{"formula": "Tm3Ni6Si2", "sg": "Im-3m", "xc": "DFT (r2SCAN)", "formation energy [eV per atom]": -0.71}
{"formula": "Nb14RhPd", "sg": "Cmmm", "xc": "DFT (r2SCAN)", "formation energy [eV per atom]": -0.11}